Computed values

Formula, Functional, Remark, Result
Ga₀.₅In₀.₅As/In₀.₁₈₇₅Al₀.₂₅Ga₀.₅₆₂₅As interface on InP(001), HSE06+SOC, -, CBO (In0.1875Al0.25Ga0.5625As relative to Ga0.5In0.5As) 0.337 eV; VBO (Ga0.5In0.5As relative to In0.1875Al0.25Ga0.5625As) 0.0301 eV; calculated band gap Eg of Ga0.5In0.5As 0.652 eV; calculated band gap Eg of In₀.₁₈₇₅Al₀.₂₅Ga₀.₅₆₂₅As 1.02 eV
KTaO₃/AgNbO₃ interface on SrTiO₃(001), a dielectric-dependent hybrid+SOC, this method failed a lab check: barrier for electrons, CBO (AgNbO₃ relative to KTaO₃) -0.572 eV
InAs/In₀.₆₂₅Ga₀.₃₇₅As₀.₈₁₂₅Sb₀.₁₈₇₅ interface on In₀.₈₁Al₀.₁₉As(001), HSE06+SOC, -, CBO (In₀.₆₂₅Ga₀.₃₇₅As₀.₈₁₂₅Sb₀.₁₈₇₅ relative to InAs) 0.119 eV; VBO (InAs relative to In₀.₆₂₅Ga₀.₃₇₅As₀.₈₁₂₅Sb₀.₁₈₇₅) -0.134 eV; calculated band gap Eg of InAs 0.313 eV; calculated band gap Eg of In₀.₆₂₅Ga₀.₃₇₅As₀.₈₁₂₅Sb₀.₁₈₇₅ 0.298 eV
β-Ga2O3/β-Al0.25In0.25Ga1.5O3 on β-Al0.5Ga1.5O3(−201), a dielectric-dependent hybrid+SOC, -, CBO (β-Al₀.₂₅In₀.₂₅Ga₁.₅O₃ relative to β-Ga₂O₃) 0.0699 eV; calculated band gap Eg of β-Ga₂O₃ 5.16 eV; calculated band gap Eg of β-Al₀.₂₅In₀.₂₅Ga₁.₅O₃ 5.12 eV
CdS0.5625Te0.4375/Hg0.5625Cd0.4375S0.75Te0.25 on GaSb(001), HSE06+SOC, -, CBO (Hg₀.₅₆₂₅Cd₀.₄₃₇₅S₀.₇₅Te₀.₂₅ relative to CdS₀.₅₆₂₅Te₀.₄₃₇₅) -0.710 eV; VBO (CdS₀.₅₆₂₅Te₀.₄₃₇₅ relative to Hg₀.₅₆₂₅Cd₀.₄₃₇₅S₀.₇₅Te₀.₂₅) -0.0154 eV; calculated band gap Eg of CdS₀.₅₆₂₅Te₀.₄₃₇₅ 1.31 eV; calculated band gap Eg of Hg₀.₅₆₂₅Cd₀.₄₃₇₅S₀.₇₅Te₀.₂₅ 0.583 eV
β-Ga₁.₂₅Al₀.₇₅O₃/β-Al₁.₂₅In₀.₂₅Ga₀.₅O₃ interface on β-Al₁.₅Ga₀.₅O₃(−201), a dielectric-dependent hybrid+SOC, -, CBO (β-Al1.25In0.25Ga0.5O3 relative to β-Ga1.25Al0.75O3) 0.0790 eV; calculated band gap Eg of β-Ga1.25Al0.75O3 6.10 eV; calculated band gap Eg of β-Al₁.₂₅In₀.₂₅Ga₀.₅O₃ 6.08 eV
In₀.₀₆₂₅Al₀.₅Ga₀.₄₃₇₅N/GaN interface on GaN(0001), HSE06+SOC, -, CBO (GaN relative to In₀.₀₆₂₅Al₀.₅Ga₀.₄₃₇₅N) -0.359 eV; calculated band gap Eg of In₀.₀₆₂₅Al₀.₅Ga₀.₄₃₇₅N 3.80 eV; calculated band gap Eg of GaN 3.22 eV
Mg₀.₇₅Zn₀.₂₅S/ZnSe₀.₃₇₅S₀.₆₂₅ interface on Zn₀.₆₈₇₅Cd₀.₃₁₂₅S(001), HSE06+SOC, -, CBO (ZnSe0.375S0.625 relative to Mg0.75Zn0.25S) -0.226 eV; VBO (Mg0.75Zn0.25S relative to ZnSe0.375S0.625) -1.10 eV; calculated band gap Eg of Mg0.75Zn0.25S 4.14 eV; calculated band gap Eg of ZnSe0.375S0.625 2.81 eV